Compound & Space group & System & Functional & Remark & Substitutional energy [eV] \\
\hline
MgV$_{4}$AlC$_{2}$ & P$\bar{6}$m2 & thallium-on-aluminum substitution, 1/4 substitution & r2SCAN & - & 1.5 \\
CsHSe & R3m & tellurium-on-selenium substitution, 1/16 substitution & WC & doubtful: it includes the strain energy of another functional's geometry & 0.6 \\
K2NaNbO4 & I-4 & Sr substituting for K (site 2 of 2), 1 in 10 & PBEsol & - & -0.1 \\
WMoCrC$_{3}$ & P$\bar{6}$ & nickel-on-chromium substitution, 1/6 substitution & MS-B86bl & doubtful: it includes the strain energy of another functional's geometry & 2.6 \\
LaLuSc$_{2}$O$_{6}$ & Imm2 & hafnium-on-scandium substitution, 1/6 substitution & r2SCAN & doubtful & 2.0 \\
dipalladium silicide & P31m & cobalt-on-silicon substitution (site 2 of 2), 1/9 substitution & LDA & doubtful: it includes the strain energy of another functional's geometry & 3.0 \\
PdNi$_{2}$S$_{4}$ & I4$_{1}$/amd & cobalt-on-nickel substitution, 1/8 substitution & HSE06 & doubtful: it includes the strain energy of another functional's geometry & -0.7 \\
chalcopyrite cadmium silicon diphosphide & - & germanium-on-cadmium substitution, 1/10 substitution & r2SCAN+rVV10 & - & 2.0 \\
germanium & P4$_{3}$2$_{1}$2 & substitutional beryllium dopant (site 2 of 2), 1/24 substitution & PET-OMat-S (machine-learned potential) & - & 1.1 \\
Na$_{2}$BiSbO$_{4}$ & C2 & fluorine-on-oxygen substitution (3-fold site), 1/16 substitution & TM & doubtful: it includes the strain energy of another functional's geometry & -0.5 \\
Zr$_{4}$RhCo & I422 & hafnium-on-zirconium substitution, 1/16 substitution & HSE06 & - & 0.0 \\
La$_{5}$Si$_{3}$O & Fmmm & fluorine-on-oxygen substitution, 1/4 substitution & r2SCAN+D3(BJ)-ATM & - & 0.2 \\